* Al-site Zr at the [1-10] symmetric tilt Σ3 (112) grain boundary in CsCl-type NiAl, solute at its minimum-energy site, area per solute 0.80 nm²: r²SCAN minimum Zr-Ni distance from the solute 2.54 angstrom, minimum Zr-Al distance from the solute 2.67 angstrom, Voronoi atomic volume of segregated Zr 13.4 Å3